trigonal Na2SSe3Ta2 in P3m1, (0001) in-plane biaxial strain of +2%, no out-of-plane cell relaxation by r2SCAN → calculated min. direct gap 0.971 eV
tetragonal BaCrO4 (barium chromium oxide) in I41/a, at 10 GPa by mBJ → calculated min. direct gap 3.349 eV [experiment: BaCrO4 (Pnma) at ambient pressure: band gap 2.6 eV]
monoclinic Ga3Al5As8 (gallium aluminum arsenide) in Cm, Cm chemical order, 58% hetero-pairs by HSE06@PBE → calculated min. direct gap 1.843 eV
Pb2CdBr6 in P-31m, -0.5% uniaxial strain along [11-20] by rev-vdW-DF2 → calculated min. direct gap 2.707 eV
hexagonal diamond Si, under biaxial strain of -1.2% in the (11-20) plane by HSE06 → calculated min. direct gap 1.594 eV [experiment: unstrained Si (phase not stated): smallest direct gap 3.4 eV (4.2 K, at the Γ point)]
hexagonal WS2 (tungsten sulfide) in P-6m2, at 3 GPa by GFN1-xTB (tight binding) (remark: doubtful: it relaxed to a cell whose proportions differ from the given one's by over 8%) → calculated min. direct gap 2.393 eV [experiment: WS2 (phase not stated) at ambient pressure: smallest direct gap 1.93 eV (single crystal, 5 K, exciton transition at K point, optical absorption)]
monoclinic Fe2S2SeTe in Pm, at 12 GPa by HSE12s (remark: doubtful) → calculated min. direct gap 0.510 eV
cubic Cd4SeTe3 in P-43m, under biaxial strain of +0.8% in the (001) plane by B3LYP → calculated min. direct gap 1.611 eV
triclinic CdCu2S3SeSn in P1, keeping the Cu2CdGeSeS3 lattice by PBEsol (remark: doubtful: the gap is so narrow that the bands may be crossed or inverted) → calculated min. direct gap 0.081 eV
Ge2Sb4SeTe7 in Pm, +1.12% shear strain between [010] and [001] by evGW@r²SCAN (remark: doubtful) → calculated min. direct gap 0.417 eV
rhombohedral MgHg3S4 (magnesium mercury sulfide) in R3m, (0001) in-plane biaxial strain of +2.4%, no out-of-plane cell relaxation by HSE06 → calculated min. direct gap 0.854 eV, strain energy E_s 11.85 meV per atom, mean in-plane normal stress in the tension-positive convention 3.012 GPa
orthorhombic CuCd2GaS4 (copper cadmium gallium sulfide) in Pmn21, keeping the CuCd2GaSe4 lattice by HSE06 → calculated min. direct gap 1.537 eV, median energy of optical transitions 6.263 eV
orthorhombic Na3Se3TaTe in Cmc21 by HSE12s → calculated min. direct gap 1.909 eV
C3Cl3N3 in C2/c, at 2 GPa by HSE06+D3 → calculated min. direct gap 5.253 eV, direction-averaged hole mass m_h (harmonic mean) 1.751 m0
MgZnSnO4 in Cm by HSE06 → calculated min. direct gap 3.609 eV, median energy of optical transitions 11.16 eV
monoclinic Al3InSTe5 in Cm by vdW-DF-cx → calculated min. direct gap 0.851 eV
monoclinic Au2HgSSe3Si in Cm by GW (G0W0@PBEsol) → calculated min. direct gap 1.011 eV
cubic Cs3RbCl4 (cesium rubidium chloride) in Im-3m by HSE06@PBE → calculated min. direct gap 6.426 eV
C6H4F8N2O6 in P-1 by vdW-DF → calculated min. direct gap 4.315 eV
tetragonal Cd2MoWO8 (cadmium molybdenum tungsten oxide) in I-4 by r2SCAN → calculated min. direct gap 3.071 eV
gamma-Bi2O7Sn2 by r²SCANh → calculated min. direct gap 4.175 eV
orthorhombic RbAuS2 (rubidium gold sulfide) in Cmcm by TPSS → calculated min. direct gap 1.495 eV
Ge2SnSSe5 in Cm by LDA (remark: doubtful: the gap is so narrow that the bands may be crossed or inverted) → calculated min. direct gap 0.564 eV
SrCu2O2 in I41/amd, +0.5% biaxial strain in the (110) plane by GW (G0W0@r²SCAN) → calculated min. direct gap 2.730 eV [experiment: unstrained SrCu2O2 (tetragonal, I41/amd): optical gap 3.3 eV (direct, approximate)]
ScGaAl2N4 in C2/m by HSE06 → calculated min. direct gap 3.376 eV
scheelite-type INaO4, under biaxial strain of +1% in the (001) plane by WC → calculated min. direct gap 2.133 eV
orthorhombic RbScGaF7 (rubidium scandium gallium fluoride) in Amm2, uniaxially strained by -1.2% along [001] by WC → calculated min. direct gap 4.766 eV
rhombohedral CGe in R-3m by r2SCAN → calculated min. direct gap 1.962 eV
orthorhombic O in Cmcm by BEEF-vdW → calculated min. direct gap 1.018 eV
Sn3ZrS4Se4 in P2/m by GW (G0W0@r²SCAN) → calculated min. direct gap 1.519 eV
rhombohedral BaAl2HfO6 (barium aluminum hafnium oxide) in R-3 by DD-r²SCANH → calculated min. direct gap 7.050 eV, median energy of optical transitions 14.11 eV
tetragonal BaCa3S4 (barium calcium sulfide) in P4/mmm, keeping the BaSr3S4 lattice by HSE06 → calculated min. direct gap 3.353 eV